Relaxed structures from a DFT study of the reaction O-H* + SiMeCl3 → O-SiMeCl2* + HCl (first ligand exchange) on hydroxylated monoclinic HfO2(-111), with 2.3 terminal OH and 2.3 bridging OH per nm²

They can include metastable forms, forms that only their symmetry keeps from distorting, and reference structures, such as a clean host or a free molecule. Many lattices were held, and may come from another functional. Learned potentials proposed many of the starting structures, and made any amorphous part.

A slab (1 C, 3 Cl, 15 H, 36 Hf, 78 O and 1 Si atoms), relaxed in r2SCAN+rVV10 with the first 45 atoms held:
134
Lattice="11.8704 0 0 -4.9449 11.0328 0 0 0 27.5" pbc="T T F"
H 5.751 0.775 6.004
H 0.148 4.439 6
H 6.411 8.122 6.001
O 6.536 0.742 6.556
O 0.933 4.409 6.553
O 7.196 8.091 6.554
H 7.313 2.317 6.789
H 1.708 5.995 6.787
H -3.897 9.674 6.787
O 7.827 3.063 7.194
O 2.221 6.74 7.193
O -3.384 10.418 7.194
O 10.59 0.437 7.717
O 4.985 4.115 7.717
O -0.62 7.793 7.717
O 4.18 0.523 7.891
O -1.425 4.201 7.891
O 4.84 7.878 7.891
O 1.743 1.992 8.309
Hf 9.5 2.307 8.263
O 8.008 5.67 8.308
Hf 3.895 5.984 8.263
O 2.403 9.348 8.307
Hf -1.71 9.662 8.263
Hf 6.26 0.164 8.485
O 8.253 0.694 8.528
Hf 3.756 2.563 8.468
Hf 0.655 3.841 8.484
O 2.648 4.372 8.528
Hf -1.849 6.241 8.467
Hf 6.92 7.519 8.484
O -2.957 8.05 8.527
Hf 4.416 9.918 8.467
Hf 0.508 0.409 8.787
Hf 6.774 4.087 8.787
Hf 1.168 7.764 8.787
O 5.817 2.115 9.188
O 0.213 5.793 9.187
O 6.478 9.47 9.187
O -0.555 2.245 9.378
O 5.71 5.923 9.378
O 0.105 9.6 9.378
O 8.502 3.201 9.728
O 2.897 6.879 9.728
O -2.708 10.556 9.728
O 3.703 2.775 10.431
O -1.906 6.459 10.441
O 4.368 10.126 10.441
O 6.619 0.147 10.783
O 1.002 3.838 10.778
O 7.28 7.517 10.801
O 0.208 0.293 10.944
O 6.472 3.977 10.94
O 0.862 7.653 10.94
Hf 5.495 1.979 11.292
Hf -0.124 5.663 11.305
Hf 6.147 9.338 11.306
Hf -0.269 2.284 11.536
Hf 5.999 5.963 11.541
Hf 0.394 9.636 11.535
O 4.22 0.418 11.589
O -1.387 4.089 11.603
O 4.883 7.769 11.607
O 9.629 1.674 11.683
Hf 8.51 3.485 11.75
O 4.022 5.365 11.677
O -1.59 9.042 11.692
Hf -2.695 10.862 11.742
Hf 2.903 7.17 11.752
Hf 8.369 0.106 12.002
Hf 2.752 3.803 11.975
Hf -2.837 7.462 12.013
O 1.766 1.816 12.328
O 2.432 9.148 12.347
O 8.032 5.472 12.351
O 7.235 1.937 12.501
O 1.625 5.626 12.504
O -3.969 9.307 12.542
O 4.542 3.008 12.837
O -1.077 6.662 12.875
O 5.211 10.33 12.882
O 0.406 9.941 13.549
O -0.27 2.562 13.564
O 5.993 6.242 13.573
O 8.79 3.507 13.895
O 3.193 7.193 13.906
O -2.414 10.94 13.888
O 2.427 3.67 14.075
O -3.206 7.324 14.135
O 3.09 11.011 14.099
Hf 1.47 1.716 14.484
Hf 7.734 5.34 14.488
Hf 2.115 9.038 14.494
O 5.591 1.412 14.726
Hf -3.598 9.329 14.731
Hf 7.588 1.927 14.791
Hf 4.489 3.224 14.802
O -0.015 5.076 14.775
Hf 1.974 5.614 14.798
Hf -1.127 6.881 14.878
O 6.288 8.754 14.86
Hf 5.149 10.567 14.874
O 0.255 0.115 14.968
Hf -1.272 3.465 15.034
O 6.5 3.772 14.988
Hf 4.992 7.151 15.031
O 0.893 7.456 14.98
Hf -0.597 10.852 15.006
O -1.559 8.965 15.238
O 9.66 1.583 15.39
O 4.057 5.259 15.399
O 9.499 5.274 15.538
O 3.898 8.983 15.535
O 3.26 1.678 15.57
O 0.42 2.716 16.094
O 6.657 6.333 16.115
O 1.052 10.076 16.08
H 0.931 3.48 16.486
H 1.574 10.821 16.489
H 7.182 6.966 16.626
O 7.301 1.325 16.717
O 1.713 5.004 16.725
O -3.672 9.068 16.853
H 8.081 1.291 17.278
H 2.509 4.968 17.263
H -2.394 8.15 17.35
Cl -1.4 7.303 17.698
Cl 5.583 10.395 17.731
H 1.505 1.096 17.77
Si -4.285 9.863 18.105
C 1.558 0.359 18.577
H 2.607 0.127 18.785
H 1.119 0.801 19.475
Cl 7.46 8.571 19.687

A slab (1 C, 3 Cl, 15 H, 36 Hf, 78 O and 1 Si atoms), relaxed in r2SCAN+rVV10 with the first 45 atoms held:
134
Lattice="11.8704 0 0 -4.9449 11.0328 0 0 0 27.5" pbc="T T F"
H 5.751 0.775 6.004
H 0.148 4.439 6
H 6.411 8.122 6.001
O 6.536 0.742 6.556
O 0.933 4.409 6.553
O 7.196 8.091 6.554
H 7.313 2.317 6.789
H 1.708 5.995 6.787
H -3.897 9.674 6.787
O 7.827 3.063 7.194
O 2.221 6.74 7.193
O -3.384 10.418 7.194
O 10.59 0.437 7.717
O 4.985 4.115 7.717
O -0.62 7.793 7.717
O 4.18 0.523 7.891
O -1.425 4.201 7.891
O 4.84 7.878 7.891
O 1.743 1.992 8.309
Hf 9.5 2.307 8.263
O 8.008 5.67 8.308
Hf 3.895 5.984 8.263
O 2.403 9.348 8.307
Hf -1.71 9.662 8.263
Hf 6.26 0.164 8.485
O 8.253 0.694 8.528
Hf 3.756 2.563 8.468
Hf 0.655 3.841 8.484
O 2.648 4.372 8.528
Hf -1.849 6.241 8.467
Hf 6.92 7.519 8.484
O -2.957 8.05 8.527
Hf 4.416 9.918 8.467
Hf 0.508 0.409 8.787
Hf 6.774 4.087 8.787
Hf 1.168 7.764 8.787
O 5.817 2.115 9.188
O 0.213 5.793 9.187
O 6.478 9.47 9.187
O -0.555 2.245 9.378
O 5.71 5.923 9.378
O 0.105 9.6 9.378
O 8.502 3.201 9.728
O 2.897 6.879 9.728
O -2.708 10.556 9.728
O 3.702 2.778 10.428
O -1.907 6.457 10.443
O 4.371 10.123 10.442
O 6.619 0.143 10.78
O 0.998 3.842 10.779
O 7.285 7.522 10.808
O 0.209 0.289 10.946
O 6.472 3.978 10.938
O 0.862 7.655 10.94
Hf 5.495 1.982 11.289
Hf -0.131 5.67 11.323
Hf 6.148 9.334 11.299
Hf -0.268 2.286 11.537
Hf 6.001 5.966 11.538
Hf 0.391 9.635 11.54
O 4.221 0.42 11.579
O -1.389 4.085 11.607
O 4.881 7.772 11.6
O 9.63 1.665 11.677
O 4.024 5.37 11.679
O -1.595 9.046 11.698
Hf -2.689 10.876 11.734
Hf 8.511 3.478 11.75
Hf 2.901 7.173 11.753
Hf 8.364 0.104 11.999
Hf 2.749 3.808 11.971
Hf -2.813 7.444 12.028
O 1.763 1.826 12.321
O 8.031 5.464 12.352
O 2.427 9.151 12.351
O 7.232 1.93 12.492
O 1.627 5.632 12.506
O -3.966 9.305 12.557
O 4.54 3.011 12.829
O -1.082 6.654 12.896
O 5.22 10.322 12.889
O -0.279 2.543 13.568
O 5.997 6.265 13.567
O 0.395 9.94 13.555
O 8.788 3.477 13.887
O 3.192 7.205 13.911
O -2.416 10.965 13.867
O 2.421 3.675 14.069
O 3.093 11.012 14.095
O -3.204 7.316 14.159
Hf 1.468 1.726 14.493
Hf 7.731 5.327 14.481
Hf 2.107 9.043 14.501
O 5.591 1.416 14.714
Hf -3.601 9.34 14.656
Hf 7.584 1.92 14.791
Hf 4.487 3.23 14.793
O -0.024 5.078 14.791
Hf 1.961 5.619 14.801
O 6.303 8.757 14.912
Hf 5.153 10.567 14.869
O 0.271 0.1 15.007
Hf -1.274 3.459 15.041
O 6.496 3.769 14.977
Hf -1.143 6.877 14.975
Hf 4.99 7.148 15.03
O 0.886 7.463 14.975
Hf -0.607 10.864 15.013
O -1.612 9.015 15.248
O 9.662 1.562 15.415
O 4.063 5.266 15.387
O 9.478 5.226 15.521
O 3.905 9 15.549
O 3.267 1.693 15.555
O 0.416 2.718 16.089
O 6.645 6.309 16.118
O 1.048 10.088 16.077
H 0.932 3.472 16.494
H 1.566 10.829 16.495
H 7.191 6.955 16.586
O 7.289 1.339 16.723
O 1.736 4.972 16.713
O -3.656 8.866 16.942
H 2.533 4.932 17.25
H -2.792 8.327 17.155
H 8.072 1.312 17.281
Cl -1.363 7.174 17.555
Cl 5.756 10.287 17.875
Si -4.15 9.762 18.236
Cl 1.913 0.423 18.306
H 7.21 7.905 19.733
C 7.829 8.804 19.792
H -3.004 8.5 19.955
H 7.497 9.404 20.643

A slab (1 C, 3 Cl, 15 H, 36 Hf, 78 O and 1 Si atoms), relaxed in r2SCAN+rVV10 with the first 45 atoms held:
134
Lattice="11.8704 0 0 -4.9449 11.0328 0 0 0 27.5" pbc="T T F"
H 5.751 0.775 6.004
H 0.148 4.439 6
H 6.411 8.122 6.001
O 6.536 0.742 6.556
O 0.933 4.409 6.553
O 7.196 8.091 6.554
H 7.313 2.317 6.789
H 1.708 5.995 6.787
H -3.897 9.674 6.787
O 7.827 3.063 7.194
O 2.221 6.74 7.193
O -3.384 10.418 7.194
O 10.59 0.437 7.717
O 4.985 4.115 7.717
O -0.62 7.793 7.717
O 4.18 0.523 7.891
O -1.425 4.201 7.891
O 4.84 7.878 7.891
O 1.743 1.992 8.309
Hf 9.5 2.307 8.263
O 8.008 5.67 8.308
Hf 3.895 5.984 8.263
O 2.403 9.348 8.307
Hf -1.71 9.662 8.263
Hf 6.26 0.164 8.485
O 8.253 0.694 8.528
Hf 3.756 2.563 8.468
Hf 0.655 3.841 8.484
O 2.648 4.372 8.528
Hf -1.849 6.241 8.467
Hf 6.92 7.519 8.484
O -2.957 8.05 8.527
Hf 4.416 9.918 8.467
Hf 0.508 0.409 8.787
Hf 6.774 4.087 8.787
Hf 1.168 7.764 8.787
O 5.817 2.115 9.188
O 0.213 5.793 9.187
O 6.478 9.47 9.187
O -0.555 2.245 9.378
O 5.71 5.923 9.378
O 0.105 9.6 9.378
O 8.502 3.201 9.728
O 2.897 6.879 9.728
O -2.708 10.556 9.728
O 3.707 2.783 10.426
O -1.907 6.46 10.437
O 4.374 10.137 10.436
O 6.618 0.148 10.789
O 1.005 3.841 10.77
O 7.286 7.524 10.799
O 0.205 0.289 10.949
O 6.47 3.979 10.934
O 0.86 7.66 10.944
Hf 5.497 1.982 11.288
Hf -0.117 5.661 11.291
Hf 6.153 9.334 11.29
Hf -0.263 2.287 11.538
Hf 5.994 5.968 11.536
O 4.217 0.419 11.56
O -1.39 4.086 11.573
O 4.88 7.767 11.558
Hf 0.381 9.645 11.574
O 9.64 1.663 11.718
O 4.03 5.372 11.7
O -1.596 9.042 11.703
Hf -2.69 10.875 11.744
Hf 8.516 3.484 11.751
Hf 2.902 7.184 11.756
Hf 8.355 0.104 11.993
Hf 2.753 3.808 11.965
Hf -2.838 7.462 12.01
O 1.769 1.824 12.319
O 8.017 5.464 12.341
O 2.417 9.158 12.352
O 7.239 1.948 12.502
O 1.627 5.638 12.497
O -3.97 9.31 12.563
O 4.544 2.999 12.823
O -1.086 6.633 12.859
O 5.173 10.24 12.875
O -0.249 2.626 13.553
O 6.022 6.34 13.577
O 0.393 9.976 13.593
O 8.821 3.538 13.913
O 3.224 7.224 13.908
O -2.358 10.96 13.877
O 2.435 3.695 14.049
O -3.223 7.314 14.119
O 3.094 11.026 14.088
Hf 1.489 1.729 14.488
Hf 7.733 5.359 14.471
Hf 2.11 9.065 14.498
O 0.209 0.148 14.707
Hf -3.56 9.368 14.699
O 5.591 1.4 14.773
Hf 7.58 1.927 14.797
Hf 4.5 3.241 14.781
O -0.012 5.072 14.795
Hf 1.994 5.621 14.786
Hf -1.108 6.88 14.838
Hf 5.165 10.586 14.823
O 6.508 3.773 14.928
O 0.913 7.455 14.935
Hf -1.245 3.457 15.042
Hf 5.013 7.176 15.065
O 6.375 8.814 15.124
O -1.526 8.865 15.119
Hf -0.649 10.863 15.127
O 9.679 1.564 15.398
O 4.07 5.293 15.384
O 3.283 1.757 15.532
O 3.926 9.014 15.546
O 9.48 5.303 15.64
O 0.424 2.692 16.09
O 6.638 6.269 16.091
O 1.062 10.06 16.115
H 0.949 3.438 16.498
H 1.58 10.798 16.53
O 7.326 1.36 16.732
O 1.751 4.961 16.698
H 7.104 6.503 16.909
Cl -2.879 10.409 16.981
H 8.986 5.749 17.122
H 2.547 4.906 17.234
H 8.123 1.33 17.271
Cl -0.439 7.283 17.702
O 8.668 6.213 17.952
Si -1.996 6.667 18.932
H -2.841 8.871 19.499
Cl -1.273 5.05 19.961
C -2.491 8.009 20.072
H -3.293 7.664 20.73
H -1.647 8.317 20.693

A slab (1 C, 3 Cl, 15 H, 36 Hf, 78 O and 1 Si atoms), relaxed in r2SCAN+rVV10 with the first 45 atoms held:
134
Lattice="11.8704 0 0 -4.9449 11.0328 0 0 0 27.5" pbc="T T F"
H 5.751 0.775 6.004
H 0.148 4.439 6
H 6.411 8.122 6.001
O 6.536 0.742 6.556
O 0.933 4.409 6.553
O 7.196 8.091 6.554
H 7.313 2.317 6.789
H 1.708 5.995 6.787
H -3.897 9.674 6.787
O 7.827 3.063 7.194
O 2.221 6.74 7.193
O -3.384 10.418 7.194
O 10.59 0.437 7.717
O 4.985 4.115 7.717
O -0.62 7.793 7.717
O 4.18 0.523 7.891
O -1.425 4.201 7.891
O 4.84 7.878 7.891
O 1.743 1.992 8.309
Hf 9.5 2.307 8.263
O 8.008 5.67 8.308
Hf 3.895 5.984 8.263
O 2.403 9.348 8.307
Hf -1.71 9.662 8.263
Hf 6.26 0.164 8.485
O 8.253 0.694 8.528
Hf 3.756 2.563 8.468
Hf 0.655 3.841 8.484
O 2.648 4.372 8.528
Hf -1.849 6.241 8.467
Hf 6.92 7.519 8.484
O -2.957 8.05 8.527
Hf 4.416 9.918 8.467
Hf 0.508 0.409 8.787
Hf 6.774 4.087 8.787
Hf 1.168 7.764 8.787
O 5.817 2.115 9.188
O 0.213 5.793 9.187
O 6.478 9.47 9.187
O -0.555 2.245 9.378
O 5.71 5.923 9.378
O 0.105 9.6 9.378
O 8.502 3.201 9.728
O 2.897 6.879 9.728
O -2.708 10.556 9.728
O 3.703 2.78 10.429
O -1.907 6.46 10.444
O 4.371 10.123 10.443
O 6.619 0.143 10.781
O 0.997 3.844 10.78
O 7.285 7.522 10.81
O 0.208 0.289 10.946
O 6.471 3.977 10.94
O 0.861 7.654 10.942
Hf 5.494 1.982 11.29
Hf -0.134 5.671 11.325
Hf 6.148 9.334 11.301
Hf -0.27 2.287 11.534
Hf 6.002 5.968 11.54
Hf 0.393 9.634 11.536
O 4.221 0.419 11.578
O -1.391 4.085 11.603
O 4.881 7.771 11.6
O 9.628 1.665 11.678
O 4.025 5.369 11.681
O -1.594 9.047 11.698
Hf -2.69 10.874 11.733
Hf 8.509 3.478 11.75
Hf 2.902 7.171 11.754
Hf 8.365 0.102 12.001
Hf 2.749 3.808 11.971
Hf -2.812 7.445 12.033
O 1.762 1.827 12.315
O 2.43 9.148 12.349
O 8.029 5.465 12.353
O 7.231 1.929 12.495
O 1.626 5.63 12.51
O -3.967 9.307 12.558
O 4.536 3.007 12.834
O -1.085 6.65 12.9
O 5.22 10.319 12.891
O 0.403 9.943 13.549
O -0.277 2.552 13.565
O 5.997 6.27 13.573
O 8.788 3.477 13.884
O 3.194 7.202 13.913
O -2.419 10.971 13.864
O 2.421 3.672 14.072
O 3.092 11.011 14.097
O -3.207 7.317 14.164
Hf 1.469 1.729 14.48
Hf 7.733 5.327 14.481
Hf 2.108 9.038 14.499
O 5.588 1.417 14.718
Hf -3.601 9.346 14.662
Hf 7.583 1.921 14.788
Hf 4.485 3.228 14.798
O -0.025 5.078 14.803
Hf 1.96 5.62 14.802
O 6.308 8.761 14.925
Hf 5.151 10.568 14.875
O 0.268 0.112 15.003
Hf -1.277 3.459 15.041
O 6.493 3.766 14.967
Hf -1.149 6.88 14.986
Hf 4.993 7.149 15.039
O 0.885 7.462 14.981
Hf -0.604 10.862 15
O -1.604 9.014 15.224
O 9.661 1.566 15.411
O 4.06 5.265 15.391
O 9.476 5.219 15.524
O 3.903 8.994 15.542
O 3.257 1.682 15.571
O 0.422 2.715 16.095
O 6.644 6.292 16.116
O 1.044 10.087 16.075
H 0.934 3.485 16.481
H 1.562 10.829 16.49
O 7.288 1.339 16.72
O 1.735 4.964 16.715
H 7.189 6.827 16.705
O -3.609 9.099 16.957
H 2.533 4.926 17.25
H -2.801 8.496 17.196
H 8.069 1.312 17.281
Cl -1.444 7.211 17.539
H 1.442 1.181 17.7
Cl 5.638 10.29 17.813
Si -4.231 9.948 18.23
C 1.572 0.497 18.544
H 2.64 0.315 18.704
H 1.166 0.975 19.438
Cl 7.679 8.718 19.843

A slab (1 C, 3 Cl, 15 H, 36 Hf, 78 O and 1 Si atoms), relaxed in r2SCAN+rVV10 with the first 45 atoms held:
134
Lattice="11.8704 0 0 -4.9449 11.0328 0 0 0 27.5" pbc="T T F"
H 5.751 0.775 6.004
H 0.148 4.439 6
H 6.411 8.122 6.001
O 6.536 0.742 6.556
O 0.933 4.409 6.553
O 7.196 8.091 6.554
H 7.313 2.317 6.789
H 1.708 5.995 6.787
H -3.897 9.674 6.787
O 7.827 3.063 7.194
O 2.221 6.74 7.193
O -3.384 10.418 7.194
O 10.59 0.437 7.717
O 4.985 4.115 7.717
O -0.62 7.793 7.717
O 4.18 0.523 7.891
O -1.425 4.201 7.891
O 4.84 7.878 7.891
O 1.743 1.992 8.309
Hf 9.5 2.307 8.263
O 8.008 5.67 8.308
Hf 3.895 5.984 8.263
O 2.403 9.348 8.307
Hf -1.71 9.662 8.263
Hf 6.26 0.164 8.485
O 8.253 0.694 8.528
Hf 3.756 2.563 8.468
Hf 0.655 3.841 8.484
O 2.648 4.372 8.528
Hf -1.849 6.241 8.467
Hf 6.92 7.519 8.484
O -2.957 8.05 8.527
Hf 4.416 9.918 8.467
Hf 0.508 0.409 8.787
Hf 6.774 4.087 8.787
Hf 1.168 7.764 8.787
O 5.817 2.115 9.188
O 0.213 5.793 9.187
O 6.478 9.47 9.187
O -0.555 2.245 9.378
O 5.71 5.923 9.378
O 0.105 9.6 9.378
O 8.502 3.201 9.728
O 2.897 6.879 9.728
O -2.708 10.556 9.728
O 3.703 2.782 10.428
O -1.904 6.464 10.444
O 4.373 10.127 10.44
O 6.62 0.142 10.78
O 0.999 3.847 10.779
O 7.287 7.524 10.807
O 0.208 0.289 10.947
O 6.47 3.978 10.938
O 0.862 7.655 10.941
Hf 5.494 1.983 11.289
Hf -0.132 5.672 11.324
Hf 6.15 9.333 11.297
Hf -0.268 2.289 11.533
Hf 6.002 5.971 11.539
Hf 0.393 9.634 11.538
O 4.221 0.419 11.574
O -1.392 4.087 11.592
O 4.88 7.77 11.584
O 9.633 1.662 11.686
Hf 8.511 3.479 11.748
O 4.027 5.371 11.688
O -1.594 9.047 11.7
Hf -2.69 10.875 11.735
Hf 2.903 7.173 11.755
Hf 8.365 0.1 11.997
Hf 2.749 3.811 11.971
Hf -2.812 7.448 12.03
O 1.765 1.828 12.313
O 8.027 5.468 12.345
O 2.43 9.149 12.35
O 7.233 1.929 12.49
O 1.627 5.635 12.512
O -3.969 9.305 12.561
O 4.534 3.005 12.83
O -1.084 6.649 12.903
O 5.208 10.295 12.89
O -0.266 2.581 13.556
O 6.005 6.302 13.572
O 0.404 9.939 13.553
O 8.796 3.483 13.878
O 3.202 7.21 13.919
O -2.402 10.97 13.863
O 2.426 3.68 14.071
O 3.092 11.012 14.094
O -3.203 7.324 14.157
Hf 1.474 1.733 14.477
Hf 7.741 5.33 14.471
Hf 2.115 9.042 14.504
O 5.59 1.416 14.711
Hf -3.601 9.349 14.664
Hf 7.584 1.926 14.778
Hf 4.486 3.229 14.793
O -0.021 5.087 14.811
Hf 1.964 5.625 14.808
O 0.258 0.121 14.907
O 6.494 3.764 14.934
Hf 5.15 10.574 14.867
Hf -1.27 3.466 15.037
Hf -1.147 6.885 14.984
O 0.889 7.468 14.985
O 6.316 8.775 14.995
Hf -0.602 10.864 15.004
Hf 4.998 7.15 15.052
O -1.607 9.015 15.24
O 9.661 1.571 15.401
O 4.062 5.268 15.393
O 9.477 5.225 15.525
O 3.263 1.685 15.567
O 3.909 9.003 15.56
O 0.418 2.707 16.087
O 6.652 6.253 16.084
O 1.05 10.091 16.08
H 0.932 3.462 16.491
H 1.566 10.835 16.493
O 7.283 1.364 16.715
O 1.735 4.975 16.722
H 7.136 6.648 16.818
O -3.581 9.152 16.975
H -2.758 8.564 17.185
H 8.06 1.335 17.281
H 2.526 4.947 17.267
Cl -1.446 7.215 17.56
Cl 5.953 10.868 17.76
Si 7.372 9.482 18.302
Cl 6.352 7.803 18.876
H 1.947 0.017 19.401
C -3.477 10.109 19.684
H -2.699 9.375 19.914
H -4.081 10.275 20.578

A slab (1 C, 3 Cl, 15 H, 36 Hf, 78 O and 1 Si atoms), relaxed in r2SCAN+rVV10 with the first 45 atoms held:
134
Lattice="11.8704 0 0 -4.9449 11.0328 0 0 0 27.5" pbc="T T F"
H 5.751 0.775 6.004
H 0.148 4.439 6
H 6.411 8.122 6.001
O 6.536 0.742 6.556
O 0.933 4.409 6.553
O 7.196 8.091 6.554
H 7.313 2.317 6.789
H 1.708 5.995 6.787
H -3.897 9.674 6.787
O 7.827 3.063 7.194
O 2.221 6.74 7.193
O -3.384 10.418 7.194
O 10.59 0.437 7.717
O 4.985 4.115 7.717
O -0.62 7.793 7.717
O 4.18 0.523 7.891
O -1.425 4.201 7.891
O 4.84 7.878 7.891
O 1.743 1.992 8.309
Hf 9.5 2.307 8.263
O 8.008 5.67 8.308
Hf 3.895 5.984 8.263
O 2.403 9.348 8.307
Hf -1.71 9.662 8.263
Hf 6.26 0.164 8.485
O 8.253 0.694 8.528
Hf 3.756 2.563 8.468
Hf 0.655 3.841 8.484
O 2.648 4.372 8.528
Hf -1.849 6.241 8.467
Hf 6.92 7.519 8.484
O -2.957 8.05 8.527
Hf 4.416 9.918 8.467
Hf 0.508 0.409 8.787
Hf 6.774 4.087 8.787
Hf 1.168 7.764 8.787
O 5.817 2.115 9.188
O 0.213 5.793 9.187
O 6.478 9.47 9.187
O -0.555 2.245 9.378
O 5.71 5.923 9.378
O 0.105 9.6 9.378
O 8.502 3.201 9.728
O 2.897 6.879 9.728
O -2.708 10.556 9.728
O 3.703 2.77 10.433
O -1.901 6.451 10.432
O 4.361 10.127 10.44
O 6.619 0.144 10.794
O 1.009 3.832 10.776
O 7.269 7.526 10.795
O 0.208 0.295 10.944
O 6.468 3.977 10.942
O 0.863 7.654 10.937
Hf 5.499 1.98 11.293
Hf -0.11 5.655 11.29
Hf 6.132 9.346 11.308
Hf -0.268 2.283 11.537
Hf 0.391 9.634 11.545
O 4.227 0.414 11.598
O -1.386 4.093 11.586
Hf 5.992 5.97 11.558
O 4.875 7.767 11.596
O 9.632 1.676 11.69
Hf 8.512 3.49 11.743
O 4.024 5.362 11.688
O -1.597 9.042 11.669
Hf -2.69 10.865 11.741
Hf 2.905 7.17 11.76
Hf 8.375 0.104 12.01
Hf 2.756 3.799 11.978
Hf -2.846 7.469 11.972
O 1.775 1.807 12.336
O 8.028 5.483 12.321
O 2.414 9.145 12.361
O 7.242 1.943 12.504
O 1.628 5.627 12.501
O -3.976 9.313 12.539
O 4.542 2.998 12.838
O -1.062 6.679 12.843
O 5.192 10.307 12.884
O -0.254 2.602 13.551
O 6 6.28 13.599
O 0.336 9.865 13.584
O 8.807 3.543 13.888
O 3.203 7.181 13.931
O -2.376 10.892 13.89
O 2.436 3.673 14.076
O -3.177 7.351 14.073
O 3.069 11.009 14.097
Hf 1.472 1.711 14.483
Hf 7.749 5.348 14.457
Hf 2.115 9.03 14.501
O 5.579 1.384 14.737
O -0.012 5.092 14.745
Hf -3.638 9.331 14.685
O 0.245 0.121 14.82
Hf 7.587 1.931 14.779
Hf 4.49 3.214 14.802
Hf 1.986 5.611 14.805
Hf -1.121 6.887 14.809
O 6.504 3.751 14.936
O 6.293 8.762 14.914
Hf 5.129 10.587 14.905
Hf -1.261 3.485 15.02
O 0.883 7.455 15.009
Hf -0.604 10.836 15.049
Hf 5.002 7.15 15.126
O 9.651 1.611 15.337
O 4.06 5.241 15.423
O -1.666 8.931 15.474
O 3.89 8.993 15.512
O 3.254 1.664 15.568
O -2.344 5.337 15.55
O 6.743 6.27 16.024
O 0.414 2.713 16.071
O 1.062 10.066 16.094
H 0.93 3.453 16.494
H 1.588 10.819 16.488
O 7.318 1.315 16.703
O 1.697 5.006 16.727
H 7.081 6.284 16.934
O -3.825 9.255 16.977
H -2.974 8.81 17.153
H 8.105 1.231 17.251
H 2.483 4.971 17.28
Cl 5.733 10.742 17.509
Cl 5.17 7.745 18.033
Si 6.947 8.916 18.242
Cl 8.161 7.09 18.696
H -3.94 10.491 19.794
C 7.163 9.717 19.898
H 6.243 10.209 20.212
H 7.484 8.999 20.651

A slab (1 C, 3 Cl, 15 H, 36 Hf, 78 O and 1 Si atoms), relaxed in r2SCAN+rVV10 with the first 45 atoms held:
134
Lattice="11.8704 0 0 -4.9449 11.0328 0 0 0 27.5" pbc="T T F"
H 5.751 0.775 6.004
H 0.148 4.439 6
H 6.411 8.122 6.001
O 6.536 0.742 6.556
O 0.933 4.409 6.553
O 7.196 8.091 6.554
H 7.313 2.317 6.789
H 1.708 5.995 6.787
H -3.897 9.674 6.787
O 7.827 3.063 7.194
O 2.221 6.74 7.193
O -3.384 10.418 7.194
O 10.59 0.437 7.717
O 4.985 4.115 7.717
O -0.62 7.793 7.717
O 4.18 0.523 7.891
O -1.425 4.201 7.891
O 4.84 7.878 7.891
O 1.743 1.992 8.309
Hf 9.5 2.307 8.263
O 8.008 5.67 8.308
Hf 3.895 5.984 8.263
O 2.403 9.348 8.307
Hf -1.71 9.662 8.263
Hf 6.26 0.164 8.485
O 8.253 0.694 8.528
Hf 3.756 2.563 8.468
Hf 0.655 3.841 8.484
O 2.648 4.372 8.528
Hf -1.849 6.241 8.467
Hf 6.92 7.519 8.484
O -2.957 8.05 8.527
Hf 4.416 9.918 8.467
Hf 0.508 0.409 8.787
Hf 6.774 4.087 8.787
Hf 1.168 7.764 8.787
O 5.817 2.115 9.188
O 0.213 5.793 9.187
O 6.478 9.47 9.187
O -0.555 2.245 9.378
O 5.71 5.923 9.378
O 0.105 9.6 9.378
O 8.502 3.201 9.728
O 2.897 6.879 9.728
O -2.708 10.556 9.728
O 3.703 2.77 10.433
O -1.901 6.451 10.432
O 4.361 10.128 10.44
O 6.618 0.144 10.794
O 1.009 3.832 10.776
O 7.269 7.526 10.795
O 0.208 0.295 10.944
O 6.468 3.976 10.942
O 0.863 7.654 10.937
Hf 5.499 1.98 11.293
Hf -0.11 5.655 11.29
Hf 6.132 9.346 11.308
Hf -0.268 2.283 11.537
Hf 0.391 9.634 11.545
O 4.227 0.414 11.599
O -1.386 4.093 11.586
Hf 5.992 5.97 11.558
O 4.875 7.767 11.596
O 9.632 1.675 11.691
Hf 8.511 3.49 11.743
O 4.024 5.362 11.688
O -1.597 9.042 11.669
Hf -2.691 10.865 11.741
Hf 2.905 7.17 11.76
Hf 8.375 0.104 12.01
Hf 2.756 3.799 11.978
Hf -2.846 7.469 11.972
O 1.775 1.807 12.336
O 8.028 5.482 12.321
O 2.413 9.145 12.361
O 7.242 1.943 12.504
O 1.627 5.627 12.501
O -3.976 9.313 12.539
O 4.542 2.998 12.838
O -1.062 6.679 12.843
O 5.192 10.307 12.884
O -0.254 2.602 13.55
O 5.999 6.279 13.599
O 0.336 9.864 13.584
O 8.807 3.543 13.888
O 3.203 7.181 13.931
O -2.376 10.892 13.89
O 2.436 3.673 14.076
O -3.177 7.35 14.073
O 3.069 11.009 14.098
Hf 1.472 1.711 14.483
Hf 7.749 5.348 14.457
Hf 2.115 9.03 14.502
O 5.579 1.384 14.736
O -0.012 5.091 14.743
Hf -3.638 9.331 14.685
O 0.244 0.121 14.821
Hf 7.586 1.93 14.78
Hf 4.491 3.213 14.802
Hf 1.986 5.611 14.806
Hf -1.121 6.887 14.81
O 6.504 3.751 14.936
O 6.293 8.761 14.916
Hf 5.129 10.586 14.905
Hf -1.261 3.484 15.02
O 0.883 7.455 15.01
Hf -0.604 10.835 15.049
Hf 5.001 7.149 15.126
O 9.65 1.61 15.339
O 4.06 5.241 15.423
O -1.666 8.931 15.474
O 3.891 8.993 15.513
O 3.254 1.664 15.567
O -2.344 5.336 15.55
O 6.743 6.269 16.024
O 0.414 2.713 16.071
O 1.063 10.068 16.093
H 0.929 3.457 16.491
H 1.589 10.821 16.487
O 7.316 1.315 16.703
O 1.696 5.005 16.726
H 7.081 6.286 16.933
O -3.823 9.258 16.979
H -2.974 8.808 17.156
H 8.101 1.235 17.256
H 2.479 4.969 17.284
Cl 5.736 10.739 17.511
Cl 5.175 7.742 18.037
Si 6.948 8.915 18.244
Cl 8.172 7.09 18.694
C 7.178 9.679 19.915
H -3.752 10.24 19.902
H 6.373 10.371 20.16
H 7.257 8.905 20.679
